DFT results

SevenNet-0 (machine-learned potential) run on Al2B3N3P2 (Cm), 20 GPa finished: volume = 8.7 Å^3/atom